Calculated properties

With LAK on r²SCAN geometries, we obtain for an In atom (bonded to 5 O at 2.08 to 2.34 Å) in amorphous indium-zinc oxide (1:1 In:Zn) (defect-free, quenched sample 7) (remark: such values missed their lab check, which had only other elements; a learned potential made the glass) a QCC C_Q for In-115 of -175 MHz.

Calculations on the band of the O-H stretch of OH bonded to Ga and In (one mode per cell) at the reacting site before the step O-H* + Si(OEt)4 → O-Si(OEt)3* + EtOH on amorphous InGaZnO$_4$ with 6.9 OH/nm² (1.2 nm² cell) with rev-vdW-DF2 (remark: one small patch, and a learned potential made the glass) yield a mean bond distance of the stretching bonds of 0.975 Å.

Calculations on Re replacing Te in alpha-TeO$_2$ (P4$_1$2$_1$2) with DFT (r2SCAN) (remark: this charge state isn't settled) yield a Re–O nearest-neighbour bond length for charge +3 of 1.72 Å, a distance of the Re atom from the lattice site, charge +3 of 0.12 Å, a Re–O nearest-neighbour bond length for charge +2 of 1.77 Å, a distance of the Re atom from the lattice site, charge +2 of 0.35 Å, a Re–O nearest-neighbour bond length for charge +1 of 1.78 Å and a distance of the Re atom from the lattice site, charge +1 of 0.35 Å.

Calculations on the removal of one surface atom as Ta(g) on O adsorbed on clean cubic TaN(100), coverage 7.8 nm⁻² (0.77 nm² cell) with rev-vdW-DF2//r²SCAN+rVV10 (remark: not checked against measurements; a rebuilt layer, which a real surface needn't reach; an upper bound; r2SCAN+rVV10's magnetism here may be an artefact; the starting surface has a lower form) yield a removal energy at the easiest site found, with any ligands taken from the surface of 10.12 eV.

Calculations on an isolated molybdenum adatom on the (111) surface of gold subjected to 3% tensile biaxial strain with transition-state theory on r²SCAN+rVV10 (remark: not checked against measurements; the adatom is metastable, as it's lower once it enters or rearranges the surface; functionals disagree on its spin) yield a hop frequency per pathway in the easiest direction at 25 °C of 1e+11 s⁻¹.

Calculations on the defect pair of titanium and off-center chlorine, each replacing one ruthenium atom, in Ru (P6$_3$/mmc) (96-site supercell, 3.71 Å apart, on lattice sites 4.27 Å apart, sharing 3 host neighbours, Cl beside 3 Ru) with DFT (r2SCAN) yield a change in total relaxation volume on association of the two defects of 0.2 Å^3, a greatest distance moved by a host atom of 0.08 Å, a q$_{Bader}$(Ti) of 1.43 e, a nearest Ti–Ru separation of 2.65 Å, an off-center displacement of Ti of 0.02 Å and a q$_{Bader}$(Cl) of -0.46 e.

Calculations on an O atom (in C2H7O3Sn; bonded to C and Sn, and to Zn of the surface) of the adsorbed product of the step O-Sn(OMe)3* + H2O → O-Sn(OH)(OMe)2* + MeOH (earlier: Sn(OMe)4 monomer binds at O-H and loses OMe as MeOH) on hydroxylated wurtzite ZnO(0001), with 5.6 bridging OH per nm² (coverage 0.92 per nm²) with r²SCAN+rVV10 (remark: the slab has an unscreened polarization field; the product may have lower forms) yield a r(O-C) of 1.41 Å, a r(O-Sn) of 2.08 Å, an adsorbate–substrate bond distance d(O–Zn) of 2.01 Å and a vertical position with respect to the top non-H surface atom prior to adsorption of 0.7 Å.

Calculations on Hf$_{0.25}$Zr$_{0.75}$O$_2$:Si (3.12 cat%) in the monoclinic P21/c phase (stress-free, one quasi-random Zr24Hf7SiO64 cell) with r²SCAN+rVV10 yield a direction-averaged clamped-strain static permittivity of 18.6, a smallest principal value of ε$_r$^S (static) of 15.6, an intermediate principal component of the static permittivity tensor (clamped) of 19.2 and an ε$_{max}$^S (static, largest principal value) of 21.1.

Calculations on the As recoil in ordered In$_{0.5}$Ga$_{0.5}$As (CuAu-ordered zinc blende structure, bonded to 2 Ga and 2 In, 144-atom cell at 0 K, kicked along [1 -0.15 -0.7], 42° from pointing at a bonded neighbour, on a line that passes 1.1 Å from the As atom 4.2 Å ahead, one trajectory after a recoil of 15.7 eV) with RPBE on r²SCAN geometries (remark: not checked against measurements) yield a trajectory's peak potential energy above that of the defect-free crystal of 11.08 eV.

Calculations on wz-AlN containing Mg and Hf at overall cation-site fractions of 25% and 25%, with the dopants filling consecutive (0001) cation layers in turn (stress-free, Al24Mg12Hf12N48 cell) with r²SCAN+rVV10 yield a Q$_{Bader}$(Mg), mean of 1.69 e, a Q$_{Bader}$(Hf), mean of 2.27 e, a Q$_{Bader}$(Al), mean of 2.49 e and a Q$_{Bader}$(N), mean of -2.23 e.

With r²SCAN+rVV10, we obtain for the short-circuited Mo(110)/Pca2_1-Hf$_{0.5}$Zr$_{0.5}$O$_2$(001)/Mo(110) heterostructure (8 cation planes thick, ordered alloy, bcc Mo strained to fit the film, abrupt single-domain model, polarization counted from cubic fluorite, with Pt in place of the metal of the electrode's first plane at its top interface, polarized toward the top interface) (remark: not checked against measurements; an electrode reconstructed) an out-of-plane zero-field polarization of the structure at the film center, relative to cubic fluorite of 67.1 μC/cm², a D-field in the middle of the film of 70.7 μC/cm² and a mid-film ε$_⊥$ (vs. bulk clamped to the film's in-plane lattice) of -0.7 %.

Calculations on CCCC(CF$_3$)O(ads) → CCCC(CF$_2$)O(ads) + F(ads) on Al/Cu-terminated θ-CuAl$_2$(101) with optB88-vdW//rev-vdW-DF2 (remark: the same calculation in rev-vdW-DF2 missed its lab check; the surface itself rearranges) yield an activation barrier relative to the adsorbed reactant of 0.36 eV.

With r²SCAN on HSE06 geometries, we obtain for a defect pair of La replacing Hf and W replacing Hf in monoclinic HfO$_2$ (charge -1, spin 1, about C1 symmetry, nucleus: Hf with 7 O at 2.04 to 2.24 Å, 3.49 Å from the atom with the most spin) (remark: hardly checked against measurements for such a metal; the isotropic part lacks core polarization) an A$_{iso}$(¹⁷⁷Hf) of 4.50 MHz and a ¹⁷⁷Hf dipolar HFC A$_{dip}$ (A∥ = A$_{iso}$ + 2A_dip) of 0.20 MHz.

With r²SCAN+rVV10, we obtain for one adsorbed Cl atom on an Os(0001) substrate (remark: this method missed its lab check on barriers) an E$_a$ for hopping along the fast-diffusion direction of 0.201 eV.

Calculations on an O-Hf3 dangling bond near the amorphous-HfO$_2$/monolayer-MoS$_2$ heterointerface (2.0 Å into the amorphous HfO2 from interface 1) with HSE06+D3(BJ) (remark: one site in one model; the glass itself may hold the carrier; the carrier is trapped on other atoms nearby; this method missed its lab check) yield a ΔQ = (Σ m$_i$ ΔR_i²)^½ between charge states 0 and -1 of 4.3 amu^½ Å.

With DFT-PBEsol, we obtain for the band of the C-C stretch of CH3 bonded to C (mixed with the rock of CH3 bonded to C; the higher in wavenumber of 2 such; 3 modes per cell) at the reacting site after the step Si-H* + Hf(NEtMe)4 → Si-Hf(NEtMe)3* + HNEtMe on Si(111), with one H on each top Si atom (1.2 nm² cell) (remark: the product may have lower forms) a mean bond distance of the stretching bonds of 1.523 Å.

Calculations on a defect pair of Mg replacing B and S replacing N in c-BN (charge 0, atom: B with 3 N at 1.54 to 1.55 Å and 1 S at 1.78 Å, 1.8 Å from the defect) with HSE06 ΔSCF on r²SCAN geometries (remark: such values missed their lab check, which had only other elements) yield a B 1s binding energy shift with respect to the pristine bulk of -0.27 eV.

With r²SCAN ΔSCF, we obtain for a defect pair of Zn replacing Ga and interstitial H in As1 Ga1 (charge 0, atom: As with 1 H at 1.52 Å and 3 Ga at 2.46 Å, 1.5 Å from the defect) (remark: such values missed their lab check; one k-point can split like atoms by about 0.3 eV) an As 3d binding energy shift with respect to the pristine bulk of 0.56 eV, an initial-state contribution to the As 3d core-level shift relative to the perfect crystal of 0.42 eV and a screening contribution to the As 3d binding-energy shift with respect to the pristine crystal of 0.14 eV.

With rev-vdW-DF2, we obtain for the reaction Si2H6* → 2 SiH3* on Si-terminated PtSi(011) (axes b < a < c) precovered with 15.8 Si per nm² (1.58 nm² cell) (remark: this method missed its lab check on clean surfaces' barriers; the search may have missed a lower arrangement of the layer) an activation barrier relative to the adsorbed reactant of 1.03 eV, a saddle-point energy with respect to the gaseous reactant of 0.61 eV and a transition-state destabilization relative to the clean surface, both energies referenced to the gas (positive = less stable) of 0.41 eV.

Calculations on gaseous SbCl5 (name: antimony pentachloride) with G0W0@ωB97X-D3(BJ)//ωB97X-D3(BJ) (remark: not checked against measurements) yield an electron binding energy of occupied level 2, numbered downward from the highest with degenerate levels taken together of 12.2 eV, an electron binding energy of occupied level 3, numbered downward from the highest with degenerate levels taken together of 12.4 eV, an electron binding energy of occupied level 4, numbered downward from the highest with degenerate levels taken together of 12.7 eV, an electron binding energy of occupied level 5, numbered downward from the highest with degenerate levels taken together of 13.0 eV, an electron binding energy of occupied level 6, numbered downward from the highest with degenerate levels taken together of 13.5 eV and an electron binding energy of occupied level 7, numbered downward from the highest with degenerate levels taken together of 15.4 eV.

With DFT-PBEsol, we obtain for Gd/F co-substituted polar orthorhombic ZrO$_2$, Gd at 12.5% of the cation sublattice and F at 6.25% of the anion sublattice (stress-free, one quasi-random Zr28Gd4O60F4 cell, uniform polarization reversal with oxygen crossing the cation planes, through Pbcm) (remark: not checked against measurements) a polarization switching barrier of 127.4 meV per formula unit, a reaction energy of polarization switching, E$_{final}$ − E$_{initial}$, without dopant rearrangement of 4.0 meV per formula unit and a P$_{sp}$ (half the switching charge along c) of 63.2 μC/cm².

With r²SCAN ΔSCF on r²SCAN+rVV10 geometries, we obtain for an N atom (in C8H25HfN4; bonded to H, 2 C and Hf) of reacted Hf(NMe2)4 (split into C6H18HfN3 (on O) and C2H7N (with H from the slab, with no bond to the surface)) on AlN(10-10) with 1 ML of OH on Al and 1 ML of H on N (1 ML = one per top-layer atom of that element) (coverage 1.08 per nm²) (remark: its lab check passed, but had no case like this; the surface is metastable, as it has a lower form; other products may be lower) a N 1s core-level binding energy (CLBE, from the surface's pre-adsorption vacuum level, aligned to one measured peak) of 404.19 eV, a N 1s chemical shift referenced to the substrate's own N 1s line of 2.41 eV, a N 1s initial-state shift vs. the substrate line of 1.28 eV and a screening component of the substrate-referenced nitrogen 1s binding-energy shift of 1.13 eV.

With HSE06 on r²SCAN geometries, we obtain for an In atom (neighbours O at 2.11, 2.14, 2.20 and 2.53 Å; nearest metal In at 3.30 Å; 2.01 Å from the defect) with the most spin in its sphere at an O vacancy holding one H (charge 0; as H on metal; the missing O was bonded to 2 In and 1 Ga; nearest metals In at 2.0 Å, Ga at 2.2 Å, Ga at 2.9 Å, In at 3.3 Å and In at 3.6 Å) in amorphous indium-gallium oxide (3:1 In:Ga) (remark: a learned potential made the glass; it may ionize in a larger cell; this form is never the stable one in HSE06) a s-orbital spin population in the atom's PAW sphere of 0.240 electrons, a p spin population ρ$_p$ inside the atom's PAW sphere of 0.064 electrons and a d component of the site-projected spin magnetisation (PAW sphere) of -0.001 electrons.

With binary-encounter-Bethe (BEB) theory on Hartree-Fock orbitals with an ωB97M-V threshold, we obtain for gaseous Fe(CO) (name: carbonyliron) (remark: not checked against measurements; a ground state's spin is unsure) a Maxwellian EII rate coefficient at kT_e = 2 eV of 1.4e-15 m³/s, a Maxwellian EII rate coefficient at kT_e = 3 eV of 5.4e-15 m³/s and a Maxwellian EII rate coefficient at kT_e = 5 eV of 1.9e-14 m³/s.

Calculations on t-phase HfO$_2$ (P42/nmc) with 6.25% Y (cation-site basis) and 1.56% compensating O vacancies (O-site basis) (clamped to the polar phase's (111) plane at -1% biaxial strain, in its own lowest orientation, one quasi-random Hf30Y2O63 cell) with HSE06 on r²SCAN+rVV10 geometries (remark: the same calculation in r2SCAN+rVV10 missed its lab check; the tetragonal cell is distorted, and is tetragonal only on average) yield an energy relative to the polar orthorhombic Pca2_1 film of 29.0 meV per formula unit.

Calculations on F on O's site next to Y on Zr's site in monoclinic ZrO2 (P21/c) (charge -1, spin 1/2, on the O site with 3 Zr at a mean 2.09 Å, about C1 symmetry, nucleus: F with 2 Zr at 2.18 to 2.24 Å, 1 Y at 2.24 Å and 1 O at 2.51 Å, part of the defect, 2.18 Å from the atom with the most spin) with r²SCAN on HSE06 geometries yield a Voronoi atomic spin population ρ of 0.010 electrons.

Calculations on a surface Si atom (bonded to 3 N, and to O of the adsorbate; 0.3 Å below the adsorbate-free surface's top heavy atom) beside intact adsorbed AlMe2(OiPr) on clean (0001) surface of β-Si$_3$N$_4$ (coverage 0.67 per nm²) with HSE06 ΔSCF on r²SCAN+rVV10 geometries (remark: its lab check passed, but had no case like this; the surface is metastable, as it has a lower form; at best metastable, as a reacted form is lower) yield a Si 2p3/2 core-level binding energy (CLBE, from the surface's pre-adsorption vacuum level, aligned to one measured peak) of 108.03 eV and a Si 2p3/2 chemical shift referenced to the substrate's own Si 2p3/2 line of 1.22 eV.

With transition-state theory on HSE06-D3(BJ)//r²SCAN+rVV10, we obtain for the etch step (*O)SiF3 + HF(g) → *OH + SiF4(g) (HF breaking the last Si-O back bond; once the site has reacted with 2 HF) on α-cristobalite SiO$_2$(101) surface with 4.9 NH$_2$ groups per nm² (1.63 nm² cell) (remark: r2SCAN+rVV10 missed its lab check on barriers; the surface is metastable, as it has a lower form) a log10 of the reaction rate per free site in s⁻¹ from the gas phase at 1 Torr and 250 °C of -3.3, a log10 of the reaction rate per free site in s⁻¹ from the gas phase at 1 Torr and 600 °C of -1.2, a decadic logarithm of the barrier-crossing rate constant in s⁻¹ from the adsorbed state at 25 °C of -8.6, a decadic logarithm of the barrier-crossing rate constant in s⁻¹ from the adsorbed state at 250 °C of 0.4 and a decadic logarithm of the barrier-crossing rate constant in s⁻¹ from the adsorbed state at 600 °C of 5.3.

Calculations on gaseous TaCl4(OSiH3) (name: tetrachloro(siloxo)tantalum) with G0W0@ωB97X-D3(BJ)//ωB97X-D3(BJ) (remark: not checked against measurements) yield an electron binding energy of occupied level 13, numbered downward from the highest with degenerate levels taken together of 16.1 eV, an electron binding energy of occupied level 14, numbered downward from the highest with degenerate levels taken together of 19.4 eV, an electron binding energy of occupied level 15, numbered downward from the highest with degenerate levels taken together of 24.5 eV, an electron binding energy of occupied level 16, numbered downward from the highest with degenerate levels taken together of 25.2 eV and an electron binding energy of occupied level 17, numbered downward from the highest with degenerate levels taken together of 31.0 eV.

With r²SCAN on HSE06 geometries, we obtain for Li on Ga's site next to S on N's site in wurtzite GaN (P63mc) (charge +1, spin 1, about Cs symmetry, nucleus: N with 4 Ga at 1.94 to 1.96 Å, 3.0 Å from the atom with the most spin, mean of 2 alike) (remark: in a test radical the isotropic part was over 25% off the all-electron value) a ¹⁴N isotropic hyperfine coupling constant of 1.97 MHz and a nitrogen-14 anisotropic hyperfine parameter (A∥ − a)/2 of 1.41 MHz.

Calculations on the reaction Al* + DME(g) → Al(DME)* (DME = 1,2-dimethoxyethane) at a top Al atom (originally bonded to 5 F) on five-coordinate site of α-AlF$_3$(01-12) (1.92 nm² cell) with HSE06-D3(BJ)//r²SCAN+rVV10 (remark: not checked against measurements) yield a reaction energy ΔE for taking up the ligand of -2.38 eV.

With rev-vdW-DF2, we obtain for inward diffusion of N at the Si-terminated NiSi2(111) surface (the most weakly bound atom of an adsorbed layer of 5.9 N atoms/nm² (3 per cell), with the others left on the surface, from its most stable site on the surface to that up to 2.58 Å deep) (remark: not checked against measurements; the layer reconstructs the surface, and other reconstructions may be lower; a whole plane shifted sideways, so it may depend on the slab's size; the saddle leads to a state with a displaced host atom) an overall classical barrier height (ZPE excluded) of 1.41 eV, a zero-point energy correction to the barrier of -0.03 eV and a pre-exp. factor (300 °C) of 7.7e+12 s⁻¹.